Simulation summary

When orthorhombic Cu1 O4 Sc1 Si1 [I212121] (under 3 GPa pressure) is calculated with WC, the theoretical smallest direct gap is 1.496 eV.